Simulation summary

Task: estimate the rMS-RPBEl result for a thin film exposing the (100) face of Al3Ag5 (t_film ≈ 9 Å, surface ∥ parent {103}_tet, Pd replacing the outermost Ag) (remark: doubtful).
Answer: N(E) within ~0.2 eV of EF 0.370 states/eV per atom

Q: What does BEEF-vdW give for the (11-20) surface of ScYSe2 (R3m) (9.6 Å thick film)?
A: The N(E) within ~0.2 eV of EF is 0.633 states/eV per atom.

Q: What does v2-sregTM give for the (110) surface of Mo3Nb2Ta (P4/mmm) (4.5 Å thick film)?
A: The N(E) within ~0.2 eV of EF is 1.293 states/eV per atom.

Task: estimate the HSE06 result for the (010) surface of Ag4Pd3 (Immm) (7.9 Å thick film).
Answer: N(E) within ~0.2 eV of EF 0.245 states/eV per atom

Q: What does HSEsol give for the (010) surface of In2Mg (Cm) (6.7 Å thick film)?
A: The N(E) within ~0.2 eV of EF is 0.323 states/eV per atom.

Q: What does BEEF-vdW give for ZnCaGe (P63/mmc)?
A: The N(E) within ~0.2 eV of EF is 0.240 states/eV per atom.

Q: What does PBEsol give for a thin film exposing the (100) face of AlPdMg4 (t ≈ 10 Å, outermost Mg atoms replaced with Ag) (remark: doubtful)?
A: The N(E) within ~0.2 eV of EF is 0.389 states/eV per atom.

Q: What does r²SCAN+SOC give for the (110) surface of ScZr3Cu4 (P4/mmm) (6.8 Å film)?
A: The N(E) within ~0.2 eV of EF is 1.085 states/eV per atom.

Task: estimate the PBEsol result for AlGa4Ni5 (P4/mmm).
Answer: N(E) within ~0.2 eV of EF 0.410 states/eV per atom, modulus of rigidity (Hill average) 54.59 GPa, polycrystalline Young's modulus (Hill) 148.4 GPa, elastic stiffness c11 201.4 GPa, elastic stiffness c12 164.3 GPa and elastic stiffness c13 161.6 GPa

Task: estimate the r2SCAN result for Bi2In3Sr2 (C2/m).
Answer: N(E) within ~0.2 eV of EF 0.423 states/eV per atom

Task: estimate the PBEsol result for the (001) surface of IrMgO4 (P21/c) (10.0 Å thick film).
Answer: N(E) within ~0.2 eV of EF 0.731 states/eV per atom

Q: What does PBEsol give for the (010) surface of Al5Ru6W (Cmmm) (19.0 Å thick film)?
A: The N(E) within ~0.2 eV of EF is 0.618 states/eV per atom.